DFT results

Compound; Symmetry; System; Functional; Remark; Electron effective mass m* [m_0]
Ba2SeH2; I4/mmm; uniaxial ε_[100] = +1.6%, ε⊥ = 0; r²SCAN; -; 0.50
C10H11NTe; P-1; pressurized to 1 GPa; LDA; -; 1.87
tantalum dioxide (TaO2); I41/a; +3% shear, axes [110] and [001]; HSEsol; -; 1.10
SrCaMgPAs; Cmc21; +1.2% isotropic strain within the (100) plane; PBEsol+D3(BJ); -; 0.33
SrAsP; Pna21; -; GLLB-SC; -; 0.88
Ba2Bi2O5 (barium bismuth oxide); P21/c; +1.5% [010] uniaxial strain; LDA; -; 0.55
TlAgCdS2 (thallium silver cadmium sulfide); P2/c; -; PBEsol; -; 0.40
AlB4N3P2; R3m; -; revTPSS; doubtful: the gap is so narrow that the bands may be inverted; 0.40
InGa3Al2N6 (indium gallium aluminum nitride); R3; -2% isotropic strain within the (11-20) plane; r²SCAN; -; 0.22
La3YLu2O9 (lanthanum yttrium lutetium oxide); P3m1; -; r²SCAN; -; 2.13
MgAg2F8 (magnesium silver fluoride); I422; -; PBEsol; doubtful; 1.77
Ba3Bi2; R-3c; -; r²SCAN; -; 0.19
Ga2AlP3 (gallium aluminum phosphide); Cm; -; WC; doubtful; 0.28
beta-CuCNS; P63mc; -; PBEsol; -; 0.77
β-bismuth trioxide; -; -; vdW-DF-cx; -; 0.41
YScN2 (yttrium scandium nitride); C2; -; r²SCAN; doubtful; 0.23
magnesium orthostannate (Mg2SnO4); C2/m; +0.75% [100] uniaxial strain; PBEsol; -; 0.29
Bi2S2Te; Immm; -; r²SCAN; -; 0.17
WAlO4; C2/m; +2.4% biaxial strain in the (001) plane; GLLB-SC; doubtful; 5.33
C2H12Ga2N2; P21/c; +1.5% shear, axes [001] and [010]; r2SCAN+rVV10; -; 1.02
manganous pyrophosphate (Mn2P2O7); P21/c; -; SCAN; -; 0.44
TaNb2VO10; Cm; at 2 GPa; PBEsol; doubtful; 0.63
NaLiBeGeSe4; I-4; -1% [001] uniaxial strain; HSE06; -; 0.66
skippenite (Bi2Se2Te); R-3m; -; rev-vdW-DF2; -; 0.12